Simulation summary

SrPt2As2 in P4/nmm, +3% biaxial strain parallel to (001), zero out-of-plane strain | MACE-MPA-0 (machine-learned potential) | E_strain: 18.53 meV/atom | direction-averaged in-plane stress σ_ip (positive for tension): 4.471 GPa
Ge2Si in I-4m2, -2% biaxial strain in the (110) plane | PET-MAD-S 1.6 (machine-learned potential) | E_strain: 6.725 meV/atom | direction-averaged in-plane stress σ_ip (positive for tension): -2.551 GPa
ordered Sc0.5Ga0.5N in P-4m2, [100] axis strained uniaxially by +1.5% | PET-OMat-S (machine-learned potential) | E_strain: 1.666 meV/atom | uniaxial stress (tension positive): 2.655 GPa
ordered In1.5Al0.5O3 in R3, under biaxial strain of -3.6% in the (0001) plane | DFT-PBEsol | E_strain: 36.72 meV/atom | direction-averaged in-plane stress σ_ip (positive for tension): -14.53 GPa
HfZrS2Se2 in P-3m1, [1-100] axis strained uniaxially by +2% | MACE-MPA-0+D3(BJ) (machine-learned potential) | E_strain: 3.400 meV/atom | uniaxial stress (tension positive): 2.291 GPa
Sn2SiGeO8 in Pmmm, under biaxial strain of -1% in the (001) plane | DFT-PBEsol | E_strain: 4.348 meV/atom | direction-averaged in-plane stress σ_ip (positive for tension): -6.287 GPa
ScIn2GaO6 in R3, under biaxial strain of -3% in the (10-10) plane | SevenNet-l3i5 (machine-learned potential) | E_strain: 16.78 meV/atom | direction-averaged in-plane stress σ_ip (positive for tension): -7.482 GPa
In3GaSbP3 in R3m, under biaxial strain of -1% in the (0001) plane | DFT-PBE | E_strain: 1.943 meV/atom | direction-averaged in-plane stress σ_ip (positive for tension): -1.167 GPa
Al5GaP6 in P31m, +0.8% biaxial strain in the (0001) plane | DFT-PBEsol | E_strain: 1.528 meV/atom | direction-averaged in-plane stress σ_ip (positive for tension): 1.480 GPa
Pb2HfRuO6 in Fm-3m, +0.75% uniaxial strain along [110] | MACE-MPA-0 (machine-learned potential) | E_strain: 0.358 meV/atom | uniaxial stress (tension positive): 1.131 GPa
Cs2SnI6 in Fm-3m, under biaxial strain of -2% in the (001) plane | WC | E_strain: 2.220 meV/atom | direction-averaged in-plane stress σ_ip (positive for tension): -0.534 GPa
ZrTiN2O in Cm, under uniaxial strain of +1.6% in the [100] direction, other dimensions fixed | DFT-PBEsol | E_strain: 2.418 meV/atom | uniaxial stress (tension positive): 4.780 GPa
Nb6BiSb in Pm-3, under biaxial strain of -1.5% in the (001) plane | PET-OMAD-S (machine-learned potential) | E_strain: 8.664 meV/atom | direction-averaged in-plane stress σ_ip (positive for tension): -5.145 GPa
Ti2Sn2S5Se3 in Pm, -2.4% uniaxial strain along [100] | r2SCAN+D3(BJ) | E_strain: 3.999 meV/atom | uniaxial stress (tension positive): -2.418 GPa
SnO2, sheet, +1% uniaxial strain in its plane, at right angles to a shortest lattice vector | PET-OMat-S (machine-learned potential) | E_strain: 1.052 meV/atom | uniaxial stress (tension positive): 1.115 N/m
Hf5ZrN6 in P-6m2, -1% biaxial strain in the (0001) plane | PET-MAD-S 1.6 (machine-learned potential) | E_strain: 3.578 meV/atom | direction-averaged in-plane stress σ_ip (positive for tension): -5.178 GPa